formula; system; functional; remark; Cl 2p3/2 XPS peak position on a Fermi-referenced binding-energy scale calibrated with one measured line [eV]
bare, unpassivated (100) TiN; "Cl atom (in C3H7Cl2Si; bonded to Si, and to Ti of the surface; one of 2 alike) of reacted Si(nPr)Cl3 (split into C3H7Cl2Si (on Ti) and Cl (on Ti)), adsorbate coverage of 0.86 per nm²"; PBEsol ΔSCF on r²SCAN+rVV10 geometries; "its lab check passed, but had no case like this; other products may be lower"; 199.73
bare Co(0001); "Cl atom (in Cl3Hf; bonded to Hf, and to Co of the surface) of the adsorbed product of the step HfCl4 → HfCl3* + Cl*, coverage 1.19 per nm²"; r²SCAN ΔSCF on r²SCAN+rVV10 geometries; "its lab check passed, but had no case like this; the product may have lower forms"; 198.89